Calculated properties

| Formula | Space group | Case | Method | Remark | Result |
|---|---|---|---|---|---|
| a-SiO2 surface at a coverage of 4.1 OH/nm² | - | band of the antisymmetric C-H stretch of CH3 bonded to N (the lower in wavenumber of 2 such; 2 modes per cell) at the reacting site before the step (O)2Hf(NEtMe)2* + H2O → (O)2Hf(NEtMe)(OH)* + HNEtMe (earlier: Hf(NEtMe)4 binds at O-H and loses NEtMe as HNEtMe, then the grafted group loses NEtMe as HNEtMe to another O-H), supercell cross-section 1.5 nm² | DFT-PBEsol | not checked against measurements; one small patch, and a learned potential made the glass; rough, from few k-points | infrared intensity per cell, sum of the two in-plane polarizations 44 km/mol |
| reaction AlH(CH3)2* → Al(CH3)2* + H* on Al-terminated γ-TiAl(110) precovered with 17.5 F per nm² | - | cell cross-section 1.37 nm^2 | harmonic transition-state theory on RPBE//rev-vdW-DF2 | the surface itself rearranges; the layer has a lower arrangement that the search missed; the barrier may be too high, as the path starts above the reactants' lowest state; the layer rearranges into a higher form than its reference, and a lower one may exist; the search may have missed a lower arrangement of the layer; may include a further rebuilding of the surface | lg(k_rev/s⁻¹) at 300 °C, site-normalised, unit coverages -9.0 |
| amorphous indium zinc oxide with an atomic In:Zn ratio of 1:2 | - | Zn atom (bonded to 4 O; 2.90 Å from the defect) at interstitial H (charge -1; as a hydroxyl; nearest metals Zn at 2.2 Å, In at 2.5 Å, Zn at 2.5 Å, Zn at 2.6 Å and Zn at 2.7 Å) | DFT-r2SCAN | not checked against measurements; a learned potential made the glass; it may ionize in a larger cell; metals trap two of the electrons, and in HSE06 such forms are almost never as stable as charge +1; includes a lasting rearrangement of the glass; without the cell's charged background, about 0.2 eV higher per unit of positive charge; with the core hole its sign may differ | initial-state chemical shift of the Zn 1s binding energy from its mean in the defect-free film 0.01 eV; initial-state Zn 1s core-level binding energy shift relative to the same atom in the defect-free structure -0.07 eV |
| H-terminated Ge(001)-(2×1) except at the reaction site | - | reaction SiH3* + H* → SiH2* + H2(g) (elimination from an adsorbed fragment; the group's H leaves with the other site's H) at neighbouring atoms of two dimers in one row (Ge-SiH3 and Ge-H), periodic surface cell, 2.56 nm² | transition-state theory on RPBE//r2SCAN+rVV10 | not checked against measurements | lg(k/s⁻¹) at 300 °C -4.1; lg(k/s⁻¹) at 400 °C -1.3; lg(k/s⁻¹) at 500 °C 0.9 |
| Al(Me-amd) adsorbed on Al/Cu-terminated θ-CuAl2(101) | - | Me-amd: N,N'-dimethylacetamidinate | r2SCAN+rVV10//rev-vdW-DF2 | the same calculation in rev-vdW-DF2 missed its lab check | E_f (vs. Al(s), CH4(g), NH3(g), H2(g)) 2.98 eV |
| GaP:Mg (F-43m, [Mg] = 1.5×10²¹ cm⁻³, 6.25% of the Ga sublattice) | - | periodic charge-neutral doping, pristine r2SCAN lattice constants | DFT-r2SCAN | the same calculation in HSE06 missed its lab check | change in conductivity effective mass on including SOC (pristine host, rigid-band model, same hole density) 3 % |
| Sn_Ga with added H near the a-HfO2/a-InGaZnO4 interface | - | z = 2.4 Å into amorphous InGaZnO4, with z = 0 at interface 2 | HISS | one site in one model; not checked against measurements | energy change on passivation, atoms exchanged with H2 molecules, Fermi level at midgap of amorphous InGaZnO4 (negative if exothermic) -1.88 eV |
| Cu(dmap)2 + H → Cu(CH3N(CH3)CH2CH(CH2)O)(dmap) + H2 abstraction channel in the gas phase | - | dmap: 1-dimethylamino-2-propoxide | r2SCAN-D4 on a saddle from the learned potential OrbMol-v2 | not checked against measurements; DFT didn't confirm this saddle | relative electronic energy ΔE of the singlet TS (separated reactants as zero) 129.8 kJ mol⁻¹ |
| diamond C(111):H surface (one H per top-layer C) | - | band of the antisymmetric deformation of CH3 bonded to N (mixed with the umbrella of CH3 bonded to N; 12 modes per cell) at the reacting site after the step C-H* + Hf(NMe2)4 → C-Hf(NMe2)3* + HNMe2, supercell cross-section 0.9 nm² | DFT-PBEsol | not checked against measurements; the product may have lower forms | per-cell infrared absorption intensity for light polarized normal to the surface 17 km/mol |
| O3 adsorbed on Ir(211) with an O precoverage of 9.1 nm⁻² | - | cell cross-section 1.09 nm^2 | rev-vdW-DF2 | this method missed its lab check on clean surfaces; the layer rearranges into a higher form than its reference, and a lower one may exist; an adsorbed state may be short-lived; it may split as it lands; the layer has a lower arrangement that the search missed; the search may have missed a lower arrangement of the layer | adsorption energy, with more negative values meaning stronger binding -1.17 eV |
| a shorted capacitor of tetragonal (P4mm) PbZr0.5Ti0.5O3 (001) between TiC(001) electrodes | - | 17 cation planes thick, ending in PbO, ordered alloy, rock-salt TiC strained to fit the film, abrupt single-domain model, at the interface that the polarization points away from | r2SCAN+rVV10 | not checked against measurements; the electrode is strained by up to 7.7% | number of contacts per unit area between film O and electrode Ti atoms 6.3 per nm²; shortest O(film)–Ti(electrode) distance 1.81 Å; ⟨d⟩ of O(film)–Ti(electrode) contacts 1.83 Å; number of contacts per unit area between film Pb and electrode Ti atoms 31.4 per nm²; shortest Pb(film)–Ti(electrode) distance 3.20 Å; ⟨d⟩ of Pb(film)–Ti(electrode) contacts 3.53 Å |
| reaction Si(CH3)3-NHSiH3 + HO2⁻ (aq, Si-N cleavage, anion O-O bond kept, SiCN cluster model) | - | 1 M etchant, +3 explicit H2O, direct reaction, no adduct formed | r2SCAN-D4/SMD//B3LYP-D4 | this method missed its lab check; the change with temperature is unreliable; ωB97M-V's Si-N barriers are far below those from measured etch rates | log10 of the Eyring rate constant per bond (s⁻¹) at 80 °C and 1 M etchant 0.3 |
| 3C-carborundum | - | Au(Si), 3C polytype, charge +1, spin 1, about C1 symmetry, nucleus: Si with 4 C at 1.87 to 1.88 Å, 1.87 Å from the atom with the most spin | DFT-HSE06 | the ground state is unsure; the isotropic part lacks core polarization | ²⁹Si A-tensor principal component of least magnitude 10.2 MHz; intermediate-magnitude principal value of the ²⁹Si hyperfine tensor 10.3 MHz; largest-magnitude principal component of A(²⁹Si) 10.7 MHz |
| AlSc | #221 | freestanding [111]-oriented nanowire, 1.26 nm in diameter,, longitudinal transport at 300 K, one 38-atom Al19Sc19 unit per period | DFT-r2SCAN | not checked against measurements; partly reconstructed from the ideal cut; magnetic here, unlike the bulk, perhaps spuriously; functionals differ widely on its moments | ballistic conductance Gb 4.14 G₀; conductance per unit cross-section in the ballistic limit 0.257 ×10¹⁵ S/m²; (G_bal/A)/(G_bal/A)_bulk 0.675; (σ/τ)/(σ/τ)_bulk at equal constant τ 0.275; relative contribution of the majority spin channel to the total ballistic conductance 60 % |
| interstitial O near the interface of Al2O3 on Ga-terminated GaAs(001) | - | 0.5 Å into the GaAs from interface 2, the lower cation-terminated (001) face of GaAs against Al2O3, bonded to 1 As + 1 Ga at charge 0, bonded to 1 Al + 2 Ga at charge -2, Fermi level at the VBM of GaAs, against O2 molecules | HISS | one site in one model; not checked against measurements | defect formation energy in charge state 0 -1.50 eV |
| Cu3Al | Pmmn | free-standing 1.16 nm thick (010) film, with the a axis shorter than b, 9 atomic layers, both faces Al/Cu-terminated, 300 K, current along [001] | RPBE on rescaled r2SCAN geometries | not checked against measurements | Sharvin conductance per width GSh/W at a Fermi-level offset of -0.2 eV 13.8 G₀/nm; Sharvin conductance per width GSh/W at a Fermi-level offset of -0.1 eV 13.8 G₀/nm; Sharvin conductance per width GSh/W at a Fermi-level offset of +0.1 eV 10.8 G₀/nm; Sharvin conductance per width GSh/W at a Fermi-level offset of +0.2 eV 11.9 G₀/nm |